First-principles data

Calculations on a surface Co atom (bonded to 9 Co, and to Cl of the adsorbate; level with the adsorbate-free surface's top heavy atom; one of 6 alike) beside reacted MoOCl4 (split into Cl2MoO (on Co) and 2 × Cl (on Co)) on Co(0001) (clean surface) (at a coverage of 1.19/nm²) with r2SCAN on r2SCAN+rVV10 geometries (remark: other products may be lower) yield a Bader charge of Co (ground state) of 0.13 e, a Bader charge of Co (with the core hole, counting its charge) of 0.01 e, a local spin moment of Co (ground state) of 1.85 μB, a local spin moment of Co (with the core hole) of 0.51 μB and a range of the initial-state Co 2p3/2 shifts over the like atoms (highest less lowest) of 0.09 eV.

With r2SCAN on r2SCAN+rVV10 geometries, we obtain for a surface Co atom (bonded to 7 Si, and to C of the adsorbate; 0.5 Å below the adsorbate-free surface's top heavy atom) beside intact adsorbed CH2 on adsorbate-free CoSi2(111) cut to expose an intact Si-Co-Si sandwich layer (at a coverage of 0.91/nm²) a Bader charge of Co (ground state) of -0.79 e and a Bader charge of Co (with the core hole, counting its charge) of -0.58 e.